Computed values

Crystal; System; Functional; Remark; Result
low-density non-crystalline InGaZnO4 (mass density 5.53 g/cm³); "Ga atom (bonded to 4 O; 3.95 Å from the defect) at interstitial H (charge -1; as H on metal; nearest metals Zn at 1.8 Å, In at 1.9 Å, Zn at 2.5 Å, Ga at 2.8 Å and In at 3.1 Å)"; HSE06 on r²SCAN geometries; "such values missed their lab check; a learned potential made the glass; usually not the lowest form at this charge"; ⁷¹Ga quadrupolar coupling constant C_Q -12.4 MHz
amorphous Ga2O3; "Ga atom (bonded to 5 O; to 6 O without the defect; 2.58 Å from the defect) at an O vacancy (charge +2; the missing O was bonded to 4 Ga; nearest metals Ga at 1.9 Å, Ga at 2.1 Å, Ga at 2.4 Å, Ga at 2.6 Å and Ga at 3.1 Å)"; HSE06 on r²SCAN geometries; "such values missed their lab check; a learned potential made the glass"; ⁷¹Ga quadrupolar coupling constant C_Q 17.2 MHz
amorphous multicomponent oxide with In, Ga and Zn cations in a mole ratio of 4:2:3; "Ga atom (bonded to 4 O; 3.26 Å from the defect) at an O vacancy holding two H (charge +2; as one H on metal and a hydroxyl; the missing O was bonded to 1 In, 1 Ga and 2 Zn; nearest metals Ga at 1.8 Å, Zn at 2.1 Å, In at 2.5 Å, Zn at 2.9 Å and Zn at 3.5 Å)"; DFT (r2SCAN); "such values missed their lab check; a learned potential made the glass"; "⁷¹Ga quadrupolar coupling constant C_Q 12.9 MHz; electric field gradient asymmetry parameter 0.34"
amorphous In-Ga oxide (In:Ga = 1:5); "Ga atom (bonded to 5 O; 1.98 Å from the defect) at an O vacancy (charge +2; the missing O was bonded to 3 Ga; nearest metals Ga at 2.0 Å, Ga at 2.1 Å, Ga at 2.5 Å, In at 3.0 Å and Ga at 3.3 Å)"; LAK on r²SCAN geometries; "such values missed their lab check; a learned potential made the glass"; ⁷¹Ga quadrupolar coupling constant C_Q -24.3 MHz
amorphous multicomponent oxide with In, Ga and Zn cations in a mole ratio of 1:3:2; "Ga atom (bonded to 4 O; 2.77 Å from the defect) at an O vacancy (charge +2; the missing O was bonded to 1 In, 1 Ga and 1 Zn; nearest metals Zn at 1.7 Å, Ga at 2.0 Å, In at 2.3 Å, Ga at 2.6 Å and Ga at 2.8 Å)"; DFT (r2SCAN); "such values missed their lab check; a learned potential made the glass"; "⁷¹Ga quadrupolar coupling constant C_Q -17.7 MHz; electric field gradient asymmetry parameter 0.54"
amorphous multicomponent oxide with In, Ga and Zn cations in a mole ratio of 1:2:1; "Ga atom (bonded to 4 O; 3.76 Å from the defect) at an O vacancy holding one H (charge -1; as H on metal; the missing O was bonded to 3 Ga; nearest metals In at 1.6 Å, Zn at 1.7 Å, In at 2.6 Å, Ga at 2.7 Å and Zn at 3.9 Å)"; HSE06 on r²SCAN geometries; "such values missed their lab check; a learned potential made the glass; metals trap two of the electrons, and in HSE06 such forms are almost never as stable as charge +1; the sign means little, as η is near 1"; ⁷¹Ga quadrupolar coupling constant C_Q 18.1 MHz
amorphous oxide of Ga and Zn in the atomic ratio 5:1; "Ga atom (bonded to 4 O; 3.28 Å from the defect) at interstitial H (charge -1; as a hydroxyl; nearest metals Ga at 2.6 Å, Zn at 2.7 Å, Ga at 3.1 Å, Ga at 3.2 Å and Ga at 3.3 Å)"; LAK on r²SCAN geometries; "such values missed their lab check; a learned potential made the glass; metals trap two of the electrons, and in HSE06 such forms are almost never as stable as charge +1; includes a lasting rearrangement of the glass"; ⁷¹Ga quadrupolar coupling constant C_Q 25.4 MHz